Calculated properties

We ran r2SCAN+rVV10 on B8Li3N8 (C2/m) and found that its calculated density is 2.11 g/cc, its energy of cohesion is 6.11 eV atom⁻¹ and its density of states at the Fermi energy is 0.058 per eV per atom.
We ran DFT (r2SCAN) on rock salt CNb (Fm-3m) and found that its calculated density is 7.74 g/cc, its energy above the convex hull of competing phases is 7 meV per atom, its energy of cohesion is 7.66 eV atom⁻¹ and its density of states at the Fermi energy is 0.35 per eV per atom. Experiment gives it a density of 7.6 g/cm³ (rock-salt) and a cohesive energy of 8.16 eV per atom (NaCl type).
We ran r2SCAN+rVV10 on CaSc2Se4 (R-3m) and found that its calculated density is 4.30 g/cc, its energy above the convex hull of competing phases is 64 meV per atom and its energy of cohesion is 5.08 eV atom⁻¹.
We ran DFT (r2SCAN) on Al4As5InTeZn (Pc) and found that its calculated density is 4.45 g/cc, its energy above the convex hull of competing phases is 25 meV per atom and its energy of cohesion is 3.46 eV atom⁻¹.